Calculated properties

Q: What does PBEsol give for a tetragonal MoGeSi(110) slab in I4mm (6.9 Å thin film)?
A: The density of states N(E) averaged over approximately E_F ± 0.2 eV is 0.706 states/eV per atom.

Task: estimate the PBE result for orthorhombic tin monosulfide in Pnma.
Answer: theoretical band gap 0.9 eV
Experimentally, SnS (Pnma) has a band gap of 1.08 eV (300 K, optical absorption).

Q: What does PBE give for an orthorhombic HfZrSi4(100) slab in Pmma (5.5 Å thin film)?
A: The E_surf is 1.6 J/m^2.

Task: estimate the PBE result for a (101) thin film of MnGa (~9 Å thick ({111} of the parent cubic lattice), outermost Ga replaced by Sn).
Answer: vacuum work function 4.1 eV

Task: estimate the PBE+D3(BJ) result for hexagonal Mo3WO8 in P-6m2.
Answer: E_f -1.9 eV atom⁻¹

Q: What does PBE give for a rhombohedral GaAl(10-10) slab in R-3m (8.4 Å thin film) (remark: doubtful)?
A: The density of states N(E) averaged over approximately E_F ± 0.2 eV is 0.377 states/eV per atom.

Q: What does rev-vdW-DF2 give for an atomically thin sheet of monoclinic WMoSeTe3 in Pm (1 ML)?
A: The theoretical band gap is 1.1 eV.

Q: What does PBE give for rhombohedral ZrNbC2 in R-3m?
A: The cell length a is 3.240 Å and the lattice constant c is 15.94 Å.